FeOsO4 (P2/c)
functional: r2SCAN+U
transport spin polarization for the optimal current direction: 0.0 %
max. AM spin splitting: 0.00 eV
average AM spin splitting: 0.000 eV

CsCrP2S7 (C2)
functional: r²SCAN
transport spin polarization for the optimal current direction: 0.0 %
max. AM spin splitting: 0.00 eV
average AM spin splitting: 0.000 eV

VBr2 (vanadium bromide) (Fd-3m)
functional: r2SCAN+U+rVV10
transport spin polarization for the optimal current direction: 0.0 %
max. AM spin splitting: 0.00 eV
average AM spin splitting: 0.000 eV
E(lowest non-altermagnetic order) − E(lowest altermagnetic order): -0.9 meV per magnetic atom

Co2(PO4)F (C2/m)
functional: r2SCAN+U+rVV10
transport spin polarization for the optimal current direction: 0.0 %
max. AM spin splitting: 0.00 eV
average AM spin splitting: 0.000 eV
E(lowest non-altermagnetic order) − E(lowest altermagnetic order): -3.8 meV per magnetic atom

Li2Mn2OSe2 (I4/mmm)
functional: r2SCAN+rVV10
transport spin polarization for the optimal current direction: 0.0 %
max. AM spin splitting: 0.00 eV
average AM spin splitting: 0.000 eV
E(lowest non-altermagnetic order) − E(lowest altermagnetic order): -0.3 meV per magnetic atom

H2MnNa2O (P2_1/c)
functional: r²SCAN
transport spin polarization for the optimal current direction: 0.0 %
max. AM spin splitting: 0.00 eV
average AM spin splitting: 0.000 eV
E(lowest non-altermagnetic order) − E(lowest altermagnetic order): -133.9 meV per magnetic atom

As2Fe3O12Sb (P2/c)
functional: r2SCAN+U
transport spin polarization for the optimal current direction: 0.0 %
max. AM spin splitting: 0.00 eV
average AM spin splitting: 0.000 eV
E(lowest non-altermagnetic order) − E(lowest altermagnetic order): -11.7 meV per magnetic atom

MnF3 (manganese fluoride) (C2/c)
functional: r2SCAN+U
transport spin polarization for the optimal current direction: 0.0 %
max. AM spin splitting: 0.00 eV
average AM spin splitting: 0.000 eV
E(lowest non-altermagnetic order) − E(lowest altermagnetic order): -57.4 meV per magnetic atom